SevenNet-0 (machine-learned potential) gives monoclinic KV₂Br₂Cl₄ in C2, No. 5 a transverse acoustic velocity v_T in polycrystalline form of 1.333 km s⁻¹ and a Debye temperature (elastic) of 145.0 K. PET-OMat-S (machine-learned potential) gives ZnGeSbP in I212121 a transverse acoustic velocity v_T in polycrystalline form of 2.482 km s⁻¹ and a Debye temperature (elastic) of 281.8 K. DFT-PBEsol gives trigonal Mo₃MnGa₂C₂ in P3m1, No. 156 a transverse acoustic velocity v_T in polycrystalline form of 3.582 km s⁻¹ and a Debye temperature (elastic) of 512.8 K. MACE-MPA-0 (machine-learned potential) gives Cu2ZnGa2Se3S2 in Cm a transverse acoustic velocity v_T in polycrystalline form of 2.318 km s⁻¹ and a Debye temperature (elastic) of 277.7 K.